Calculated properties

Calculations on a three-coordinated Si dangling-bond site (all three neighbours O) near the interface of SiO2 on a Si(001) substrate, interface model 3 (3.6 Å into the amorphous SiO2 from interface 2, total charge 0, reaction: Si-H + NH3 → Si-NH2 + H2) with HSE06 (remark: one path at one site in one model; an end point may not be fully relaxed; the products have a lower arrangement; not checked against measurements) yield a reverse barrier of 1.64 eV.

Calculations on the etch step (*NH)SiF3 + HCl(g) → *NH2 + SiClF3(g) (HCl breaking the last Si-N back bond) on α-cristobalite SiO2(101) with 4.9 single silanols per nm² (1.63 nm² cell) with HSE06-D3(BJ)//r²SCAN+rVV10 with a CCSD(T) cluster correction (remark: r2SCAN+rVV10 missed its lab check on barriers; a higher saddle may lie on the way; the reference surface relaxed to a lower form; the saddle covers only a later part of the step; the saddle covers only part of the step) yield a backward activation energy Ea,b (adsorbed products as reference) of 0.14 eV.

With r2SCAN, we obtain for a Si dangling bond (backed by three Si, a centre of the Pb family) near the interface of SiO2 layer on Si0.75Ge0.25(110) strained to match silicon in-plane (0.7 Å into the Si0.75Ge0.25 from interface 2, total charge 0, reaction: Si-H → H in one of that atom's back bonds) (remark: one path at one site in one model; the end is hardly a minimum; the same calculation in HSE06 missed its lab check) a reverse barrier of 0.00 eV and a reaction energy of 1.92 eV.